Calculated properties

CsCl-type HfRu, (110) facet, 9.1 Å thick film / DFT (r2SCAN) / near-Fermi-level density of states (DOS, window half-width ≈ 0.2 eV) 0.557 states/eV per atom
NiSnAs2 (space group R3m), (11-20) facet, 8.0 Å thick film / DFT-PBE / near-Fermi-level density of states (DOS, window half-width ≈ 0.2 eV) 0.552 states/eV per atom
WMo (space group Imma), (001) facet, 18.0 Å thick film / DFT-PBEsol / near-Fermi-level density of states (DOS, window half-width ≈ 0.2 eV) 0.642 states/eV per atom
TaNbC2 (space group C2/m), (100) facet, 17.8 Å thick film / DFT-PBEsol / near-Fermi-level density of states (DOS, window half-width ≈ 0.2 eV) 0.301 states/eV per atom